Calculated properties

GGA-PBEsol run on MgZnGaAl₂ (I4mm) finished: DOS within ~0.4 eV of E_F = 0.236 states/eV per atom
r²SCAN run on Ca₂Au₃Bi (P6/mmm), point defect Mg_Ca (next to 8 Au, 4 Bi and 2 Ca), 12.5% Mg doping (remark: doubtful: differences from other cells or methods may come from unequal k-meshes, smearings or other settings) finished: lattice parameter along the a axis = 9.617 Å, unit cell dimension c = 3.595 Å
GGA-PBEsol run on HgZn2Te3 (P3m1), (11-20) surface, 6.6 Å film finished: EA = 3.74 eV
r²SCAN run on Mn2Fe2PdNi3 (P4/mmm), (110) surface, 7.5 Å film finished: DOS within ~0.2 eV of E_F = 0.519 states/eV per atom, DOS spin polarization near E_F = -49.36 %, largest atomic spin magnetic moment = 4.101 μ_B
r2SCAN+D3(BJ) run on hafnium triselenide (P2₁/m), point defect Au_Se (site 1 of 3), substituted fraction x = 1/24 finished: substitutional energy = 1.08 eV
r2SCAN+D3(BJ) run on Hf₃GeCN (P3̄m1), point defect As_Ge, substituted fraction x = 1/6 finished: DOS within ~0.4 eV of E_F = 0.322 states/eV per atom
r²SCAN run on Rh₈Co(110) surface (I4/mmm), 11.3 Å thin film (remark: not the ground state) finished: work function = 4.92 eV
r²SCAN run on GeSi₂O₆(010) surface (C2/c), 11.1 Å thin film finished: EA = 3.39 eV
r2SCAN+rVV10 run on MnAsS₄ (C2/m), freestanding sheet, 2 ML finished: net magnetization = 0.38 Bohr magnetons per atom
GW (G₀W₀@HSE06) run on tetragonal strontium hafnate finished: calculated electronic band gap = 6.39 eV; vs expt.: SrHfO3 (cubic perovskite, Pm-3m): band gap = 6.1 eV
r²SCAN run on LaNiSi₂, (112̄0)-oriented film, approximately 8 Å thick, indexed in the unit cell of the ordered structure finished: work function = 3.50 eV
HSE run on TiVZn₆ (P6̄m2), point defect Va_Zn⁰ (site 2 of 2), 24 atoms/cell finished: DOS within ~0.4 eV of E_F = 0.387 states/eV per atom, DOS spin polarization near E_F = 11.06 %, total spin moment per cell = 6.841 μ_B, largest atomic spin magnetic moment = 2.708 μ_B